DFT results

According to transition-state theory on ωB97M-V//r2SCAN+rVV10, the reaction O-H* + Ru(EtCp)2 → O-Ru(EtCp)* + EtCpH (Ru(EtCp)2 = bis(ethylcyclopentadienyl)ruthenium) at a full inhibitor layer of methanesulfonic acid (bound by MeSO3H + OH* → CH3SO3* + H2O; 3.4 per nm²), less one molecule per cell, on amorphous SiO2 film surface with an areal OH density of 4.1/nm² (lateral cell area 1.45 nm², under 10 Pa of gas) (remark: not checked against measurements; from a constrained structure, not a true saddle; one patch of a glass that a learned potential made; the slab has a lower form; with estimated vibrations) has an Arrhenius activation energy for reaction from the adsorbed state (250 °C) of 3.18 eV, a log10 of the forward rate constant from the adsorbed state (s⁻¹) at 250 °C of -19.5, a log10 of the reverse rate constant in s⁻¹ at 250 °C of 3.5 and a log10 of the reactive uptake coefficient at 250 °C of -29.5. At the transition-state theory on rev-vdW-DF2//r2SCAN+rVV10 level, the reaction [C3H7O]* + HfCp(NMe2)3 → NMe2* + [C3H7O]Hf(C5H5)(NMe2)2 (HfCp(NMe2)3 = (cyclopentadienyl)tris(dimethylamido)hafnium) at a full inhibitor layer of isopropanol (bound by iPrOH + OH* → C3H7O* + H2O; 5.0 per nm²) on amorphous HfO2 film surface with an areal OH density of 6.7/nm² (lateral cell area 1.19 nm², under 10 Pa of gas) (remark: not checked against measurements; from a constrained structure, not a true saddle; one patch of a glass that a learned potential made; with estimated vibrations) shows an Arrhenius activation energy for reaction from the adsorbed state (250 °C) of 4.98 eV, a log10 of the forward rate constant from the adsorbed state (s⁻¹) at 250 °C of -39.9 and a log10 of the reactive uptake coefficient at 250 °C of -53.4. According to transition-state theory on optB88-vdW//r2SCAN+rVV10, the reaction Hf(NEtMe)4 → C12H31HfN4* + H* (by C-H scission; Hf(NEtMe)4 = tetrakis(ethylmethylamido)hafnium) at a full inhibitor layer of bis(dimethylamino)dimethylsilane (bound by SiMe2(NMe2)2 → SiC4H12N* + C2H6N*; 1.3 per nm²), less one molecule per cell, on clean W(110) (lateral cell area 1.48 nm², under 10 Pa of gas) (remark: not checked against measurements; with estimated vibrations) has an Arrhenius activation energy for reaction from the adsorbed state (250 °C) of 0.42 eV, a log10 of the forward rate constant from the adsorbed state (s⁻¹) at 250 °C of 9.0, a log10 of the reverse rate constant in s⁻¹ at 250 °C of 3.3 and a log10 of the reactive uptake coefficient at 250 °C of 0.0. At the transition-state theory on ωB97M-V//r2SCAN+rVV10 level, the reaction O-H* + HfCpCl3 → O-Hf(C5H5)Cl2* + HCl (HfCpCl3 = trichloro(cyclopentadienyl)hafnium) on β-Si3N4(0001) surface with OH and NH densities of 6.0 and 6.0 nm⁻², respectively (lateral cell area 1.50 nm², under 10 Pa of gas) (remark: r2SCAN+rVV10 missed its lab check on sticking probabilities; includes a surface proton's move; the slab has a lower form) shows an Arrhenius activation energy for reaction from the adsorbed state (250 °C) of 1.07 eV and a log10 of the forward rate constant from the adsorbed state (s⁻¹) at 250 °C of 2.8. According to transition-state theory on rev-vdW-DF2//r2SCAN+rVV10, the reaction EtI → I* + C2H5* (EtI = iodoethane) on clean Cu(111) (lateral cell area 0.88 nm², under 10 Pa of gas) (remark: this method missed its lab check on sticking probabilities) has an Arrhenius activation energy for reaction from the adsorbed state (250 °C) of 0.30 eV, a log10 of the forward rate constant from the adsorbed state (s⁻¹) at 250 °C of 10.9, a log10 of the reverse rate constant in s⁻¹ at 250 °C of 4.6 and a base-10 logarithm of the per-site forward rate in s⁻¹ at 250 °C, assuming no reverse reaction of 4.1. According to transition-state theory on r2SCAN+rVV10, the reaction [C4H10O3P]H* + Hf(MeCp)2Me(OMe) → [C4H10O3P]Hf(MeCp)2(OMe)* + CH4 (Hf(MeCp)2Me(OMe) = methoxo(methyl)bis(methylcyclopentadienyl)hafnium) at a full inhibitor layer of butylphosphonic acid (bound by BuPO3H2 → PC4H10O3* + ½ H2; 5.7 per nm²) on bare Ru(0001) (1.57 nm² cell, gas at 10 Pa) (remark: not checked against measurements; from a constrained structure, not a true saddle; its electronic state is in doubt; the reference layer relaxed to a lower form; with estimated vibrations) has an Arrhenius activation energy for reaction from the adsorbed state (250 °C) of 6.54 eV, a log10 of the prefactor of the reaction from the adsorbed state in s⁻¹ at 250 °C of 10.5, a log10 of the forward rate constant from the adsorbed state (s⁻¹) at 250 °C of -52.6 and a log10 of the reactive uptake coefficient at 250 °C of -66.0. According to transition-state theory on r2SCAN+rVV10, the reaction Mo(NtBu)2(NMe2)2 → Mo(NtBu)2(NMe2)* + NMe2* (Mo(NtBu)2(NMe2)2 = bis(tert-butylimido)bis(dimethylamido)molybdenum) at a full inhibitor layer of butanal (bound by butanal → C4H7O* + ½ H2; 5.6 per nm²) on clean TiN(100) (lateral cell area 1.78 nm², under 10 Pa of gas) (remark: not checked against measurements; from a constrained structure, not a true saddle; its electronic state is in doubt; the inhibitors move aside, over an unknown barrier; with estimated vibrations) has an Arrhenius activation energy for reaction from the adsorbed state (250 °C) of 4.41 eV, a log10 of the prefactor of the reaction from the adsorbed state in s⁻¹ at 250 °C of 8.6 and a log10 of the forward rate constant from the adsorbed state (s⁻¹) at 250 °C of -33.9. According to transition-state theory on ωB97M-V//r2SCAN+rVV10, the reaction Ru(tmm)(CO)3 → Ru(tmm)(CO)2* + CO (Ru(tmm)(CO)3 = tricarbonyl(trimethylenemethane)ruthenium) at a full inhibitor layer of 3-hexyne (bound by hexyne + H* → C6H11*; 3.0 per nm²) on hydroxylated monoclinic ZrO2(-111), with 4.5 bridging OH per nm² (1.33 nm² cell, gas at 10 Pa) (remark: not checked against measurements; from a constrained structure, not a true saddle; with estimated vibrations) has an Arrhenius activation energy for reaction from the adsorbed state (250 °C) of 4.25 eV, a log10 of the forward rate constant from the adsorbed state (s⁻¹) at 250 °C of -28.1 and a log10 of the reactive uptake coefficient at 250 °C of -41.7.